Simulation summary

DFT (r2SCAN) gives C_Si-C_i in 4H-silicon carbide (P63mc, #186) (4H polytype, charge +1, Cs symmetry, local vibrational mode: the 2nd highest of 7) a fractional contribution to the mode's kinetic energy from the defect's other carbon atom of 0.56, a mode KE fraction on C at 1.48 Å from the defect C (maximum over 2 such atoms) of 0.22, an E_kin(atom)/E_kin(mode) for C at 1.48 Å from the defect C (smaller ratio of 2 such atoms) of 0.17 and an inclination to the c axis of the motion of the other atom of the defect's carbon pair of 30 deg.